formula, case, theory, remark, result
reaction Ru(EtCp)2* → Ru(EtCp)* + (EtCp)* on Ru(0001), -, RPBE//rev-vdW-DF2, "the path may rise further; only an estimate, as no saddle converged; the reactant is unbound in this method, so this means little", activation barrier relative to the adsorbed reactant 2.01 eV
the reaction Pt(cyclo[CH2CH2CHCHCH2CHCHCH])(CH3)2* → Pt(CH3)2* + cyclo[CH2CH2CHCHCH2CHCHCH]* on Si-terminated PtSi(011) (axes b < a < c), -, optB88-vdW//rev-vdW-DF2, the same calculation in rev-vdW-DF2 missed its lab check; the saddle is mainly another motion than the bond's breaking, activation barrier relative to the adsorbed reactant 0.96 eV
reaction Mo((CH3)3CNH)(NH2)* → Mo((CH3)3CNH2)(NH)* on Mo/N-terminated β-Mo2N(001), -, r2SCAN+rVV10//rev-vdW-DF2, the same calculation in rev-vdW-DF2 missed its lab check; the program warned about an electronic state, activation barrier relative to the adsorbed reactant 2.17 eV
*AlH(CH3)2I → *AlH(CH3)I + *CH3 on the Al-terminated (110) facet of Al3Ti, -, RPBE//rev-vdW-DF2, "a bond is so stretched that an adsorbate may be little more than its pieces; only an estimate, as no saddle converged", activation barrier relative to the adsorbed reactant 0.20 eV
elementary step SiHCl3* → SiHCl2* + Cl* on the Si-terminated (011) surface of IrSi (axes b < a < c), -, rev-vdW-DF2, "this method missed its lab check; the path may rise further; only an estimate, as no saddle converged", activation barrier relative to the adsorbed reactant 0.12 eV; TS energy vs. gas-phase reactant -0.36 eV
the reaction Rh(acac)(cod)* → Rh(cyclo[CH2CH2CHCHCH2CHCHCH])(acac)* + H* on Rh(111) precovered with 5.1 H per nm², "1.57 nm² cell, acac: acetylacetonate, cod: 1,5-cyclooctadiene", rev-vdW-DF2, this method missed its lab check on clean surfaces' barriers, activation barrier relative to the adsorbed reactant 0.86 eV
reaction SiC* → C* + Si* on Al-terminated θ-CuAl2(001), -, RPBE//rev-vdW-DF2, the saddle has no imaginary mode on a rigid slab, activation barrier relative to the adsorbed reactant 0.66 eV
CH3CHC(O)CHCCC* dissociation to CH2CHC(O)CHCCC* + H* at the (211) surface of iridium, -, optB88-vdW//rev-vdW-DF2, the same calculation in rev-vdW-DF2 missed its lab check, activation barrier relative to the adsorbed reactant 0.63 eV
surface step BN(ads) → B(ads) + N(ads) on C54-phase TiSi2(111) with Si termination, -, RPBE//rev-vdW-DF2, "the surface itself rearranges; the barrier may be too low, as DFT didn't follow the whole path", activation barrier relative to the adsorbed reactant 1.35 eV
CHCCHCHCCH* → CHCCHCHC* + CH* on W(110), -, RPBE//rev-vdW-DF2, -, activation barrier relative to the adsorbed reactant 1.13 eV; TS energy vs. gas-phase reactant -5.92 eV
*Ru(PF3)4 → *Ru(PF3)3 + *PF3 on the Al-terminated (100) facet of RuAl, -, rev-vdW-DF2, this method missed its lab check, activation barrier relative to the adsorbed reactant 1.05 eV
reaction Ti(NH3)CpCl2* → Ti(NH2)CpCl2* + H* on N/Ti-terminated TiN(100), -, optB88-vdW//rev-vdW-DF2, the same calculation in rev-vdW-DF2 missed its lab check, activation barrier relative to the adsorbed reactant 0.89 eV
surface decomposition of SiCl4* to SiCl3* + Cl* on the Si termination of Mo3Si(110), -, optB88-vdW//rev-vdW-DF2, the same calculation in rev-vdW-DF2 missed its lab check; DFT didn't follow the whole path, activation barrier relative to the adsorbed reactant 0.33 eV; TS energy vs. gas-phase reactant -0.21 eV
the reaction Mo(PF)F* → Mo(PF)* + F* on Mo(110), -, rev-vdW-DF2, this method missed its lab check, activation barrier relative to the adsorbed reactant 0.59 eV
AlBrCl* → AlBr* + Cl* on Al/Sc-terminated Al3Sc(111), -, rev-vdW-DF2, this method missed its lab check, activation barrier relative to the adsorbed reactant 0.20 eV
AlH2(CH3)* → AlH(CH3)* + H* on Al/Co-terminated CoAl(110), -, r2SCAN+rVV10//rev-vdW-DF2, the same calculation in rev-vdW-DF2 missed its lab check; the slab's lower magnetic state isn't used, activation barrier relative to the adsorbed reactant 0.01 eV; TS energy vs. gas-phase reactant -4.21 eV
SiCl2N(CH3)2(ads) → N(CH3)2(ads) + SiCl2(ads) on Si-terminated t-MoSi2(112), -, rev-vdW-DF2, this method missed its lab check, activation barrier relative to the adsorbed reactant 0.39 eV
the reaction SiF2N(CH3)2* → N(CH3)2* + SiF2* on Ni-terminated δ-Ni2Si(100) (axes b < a < c), -, optB88-vdW//rev-vdW-DF2, the same calculation in rev-vdW-DF2 missed its lab check, activation barrier relative to the adsorbed reactant 1.28 eV
surface reaction cyclo[CH(SiCl)CHCHCHCH](ads) → Cp(ads) + SiCl(ads) on Si-terminated MnP-type RhSi(011) (b < a < c setting), -, r2SCAN+rVV10//rev-vdW-DF2, the same calculation in rev-vdW-DF2 missed its lab check, activation barrier relative to the adsorbed reactant 0.78 eV
dissociation of adsorbed cyclo[CCCH2CHCCCHCH] into cyclo[CCCHCHCCCHCH]* and H* on Al/Ir-terminated IrAl(110), -, RPBE//rev-vdW-DF2, -, activation barrier relative to the adsorbed reactant 1.18 eV
reaction Ru(acac)2(CO)* → Ru(acac)2* + CO* on Ru/Si-terminated CsCl-type RuSi(110), acac: acetylacetonate, rev-vdW-DF2, this method missed its lab check, activation barrier relative to the adsorbed reactant 1.09 eV
reaction Hf(N(CH3)2)2(NH)* → Hf(N(CH3)2)2N* + H* on Hf/N-terminated HfN(100), -, r2SCAN+rVV10//rev-vdW-DF2, the same calculation in rev-vdW-DF2 missed its lab check; the program warned about an electronic state, activation barrier relative to the adsorbed reactant 1.44 eV
CH3CH(CH3)NC* dissociation to CH3CH(CH2)NC* + H* at the (111) surface of nickel, -, optB88-vdW//rev-vdW-DF2, the same calculation in rev-vdW-DF2 missed its lab check, activation barrier relative to the adsorbed reactant 1.03 eV
"Me-amd loss from adsorbed Al(Me-amd)(CH3), giving Al(CH3)* + Me-amd*, on Al/Ni-terminated NiAl(110)", "Me-amd: N,N'-dimethylacetamidinate", optB88-vdW//rev-vdW-DF2, the same calculation in rev-vdW-DF2 missed its lab check; DFT didn't follow the whole path, activation barrier relative to the adsorbed reactant 0.62 eV